DFT results

PBEsol run on Fe4AlSi3 [P4/mmm, no. 123] finished: crystallographic density Dx = 6.68 g/cm³, energy relative to the most stable decomposition products = -4 meV atom⁻¹, electronic DOS g(EF) = 0.41 per eV per atom
r²SCAN+rVV10 run on CuSc5Se4 [I4/m, no. 87] finished: enthalpy of formation = -1.51 eV/atom
r2SCAN run on YMo2Fe5Co5 [P-1, no. 2] (remark: 29% if the elements aren't told apart) finished: fraction of the Wulff shape covered by the predominant {hkl} family = 11 %
HSE06 run on palmierite-type Ba3Nb2O8 finished: calculated E_gap = 6.14 eV
r2SCAN run on Zr10Ga3Sb3 [P-62m, no. 189], (11-22)-oriented surface finished: γ_surf = 1.62 J m-2
r²SCAN+rVV10 run on Ba2SiSe4 [P2_1/m, no. 11], (10-1)-oriented surface finished: VBM depth below vacuum = 4.33 eV
r²SCAN+rVV10 run on LiGaO2 [Pna21] finished: effective mass of electrons = 0.42 m_e
r²SCAN+rVV10 run on Er2InSe [Cmcm, no. 63] finished: crystallographic density Dx = 8.90 g/cm³, energy relative to the most stable decomposition products = -7 meV atom⁻¹, electronic DOS g(EF) = 0.42 per eV per atom
r2SCAN run on RuSi26C27 [F-43m, no. 216], (110)-oriented surface finished: γ_surf = 3.10 J m-2
r2SCAN run on Zr5Sn4 [P6_3/mcm, no. 193], (10-10)-oriented surface finished: γ_surf = 1.42 J m-2
r²SCAN+rVV10 run on Ag3BiTe4 [C2/m, no. 12], (110)-oriented surface finished: γ_surf = 0.42 J m-2
r2SCAN run on HfTi2O6 [C2/m, no. 12] finished: crystallographic density Dx = 5.95 g/cm³, energy relative to the most stable decomposition products = 62 meV atom⁻¹, E_coh per atom = 7.06 eV/atom